[r²SCAN shifted to the HSE06 gap] trigonal CdRhNpO6 (P-31c): refractive index at 589 nm (across c) = 2.43, refractive index at 589 nm (along c) = 1.63
[r²SCAN shifted to the HSE06 gap] monoclinic Y2MgHfO6 (P21/c): refractive index at 589 nm (at 19° from c) = 1.95, refractive index at 589 nm (along b) = 1.99, refractive index at 589 nm (at 14° from a) = 2.00
[r²SCAN+rVV10 shifted to the HSE06 gap] monoclinic C6H13FO5 (P21): refractive index at 589 nm (nearly perpendicular to the ab plane) = 1.55, refractive index at 589 nm (at 6° from a) = 1.57, refractive index at 589 nm (along b) = 1.58
[r²SCAN+U shifted to the HSE06 gap] triclinic Fe23O25 (P-1): refractive index at 589 nm (at 10° from c) = 2.22, refractive index at 589 nm (at 35° from a) = 2.31, refractive index at 589 nm (at 43° from b) = 2.59